(110) AgZnGa surface (I4mm), 12.2 Å thick layer
functional: HISS
remark: doubtful: it includes the strain energy of another functional's geometry
γ_surf: 0.4 J m-2

(101) Sc2Sb surface (P4/nmm), 14.7 Å thick layer
functional: r2SCAN+SOC
remark: doubtful: it includes the strain energy of another functional's geometry
γ_surf: 1.5 J m-2

(100) GaSb surface (I-4m2), 8.2 Å thick layer
functional: HSE
remark: doubtful: it includes the strain energy of another functional's geometry
γ_surf: 0.4 J m-2

(110) PtNiAl2 surface (Fm-3m), 4.2 Å thick layer
functional: EAM (force field)
γ_surf: 1.2 J m-2